Simulation summary

Q: What does r2SCAN give for CsGeB3O7 [Pna21, No. 33] (remark: signs depend on the cell's orientation)?
A: The piezoelectric stress coefficient e15 is -0.04 C/m2, the piezoelectric stress coefficient e24 is -0.07 C/m2, the piezoelectric stress coefficient e31 is -0.03 C/m2, the piezoelectric stress coefficient e32 is -0.05 C/m2 and the piezoelectric stress coefficient e33 is 0.16 C/m2.

Q: What does r2SCAN give for Pu(SeO3)2 (plutonium(IV) selenite) [P21/c, No. 14]?
A: The rms vibrational amplitude of O in the a direction at 298 K is 0.112 Å, the √⟨u_b²⟩ of O at 298 K is 0.117 Å and the root-mean-square displacement of oxygen along the c axis at 298 K is 0.133 Å.